Calculated properties

hexagonal BaPtSb (space group P-6m2); DFT-PBEsol; cell parameter a 4.537 Å; density 8.736 g/cm3; mean distance to the closest neighbouring atom 2.935 Å [measured: a = 4.535, c = 4.884 Å (ordered AlB2 type)]
trigonal InGaAl2Se6 (space group P-3m1); DFT-PBEsol; enthalpy of formation -0.5 eV per atom